First-principles data

Compound & Symmetry & Case & Theory & Result & measured \\
\hline
Sc$_2$GeSiO$_7$ & Cm & +0.8% isotropic strain within the (001) plane & PBEsol & electron effective mass m* 2.15 m_e & - \\
CdCoS2 & R3m & - & PBEsol & density of states N(E) averaged over approximately E$_F$ ± 0.2 eV 0.566 states/eV per atom; Fermi-surface average of v$_F$ 3.088 10⁵ m/s; electron spin polarization in an energy window around E$_F$ -4.36 %; largest on-site spin moment 1.449 μ_B & - \\
KGeI$_3$ & R3m & in the TlGeI$_3$ lattice & HSE06@PBE & computed E$_{gap}$ 1.39 eV & - \\
ordered W$_{0.5}$Mo$_{0.5}$O$_3$ & Imma & - & PBEsol & average volume per atom 13.9 Å^3/atom & - \\
PbSi$_5$ & P3m1 & - & MACE-MPA-0 (machine-learned potential) & bulk modulus B 70 GPa & - \\
ordered ZnMnSe$_{0.5}$Te$_{1.5}$ & P3m1 & - & SevenNet-l3i5 (machine-learned potential) & average volume per atom 23.2 Å^3/atom & - \\
rock-salt TaC & Fm$\bar{3}$m & -2.4% isotropic strain within the (001) plane & PBE & lowest q = 0 optical phonon frequency ν$_{opt}$ (minus sign if imaginary) 496.1 cm⁻¹ & - \\
PbGe & P3m1 & - & r2SCAN+rVV10 & average volume per atom 27.2 Å^3/atom & - \\
CdZnSeTe & P3m1 & -0.8% uniaxial strain along [11-20] & PBEsol & mean ε$_{trans}$ 0.252 % & - \\
GaMnHgF$_6$ & P321 & - & r²SCAN & largest on-site spin moment 4.640 μ_B & - \\
Cd2CrMnO5 & Ima2 & - & PBE+U & magnetization M 0.78 Bohr magnetons per atom & - \\
dhcp Co & P6$_3$/mmc & - & PBE & magnetization M 1.58 Bohr magnetons per atom & Co (phase not stated): saturation moment per atom 1.72 μB (saturation moment) \\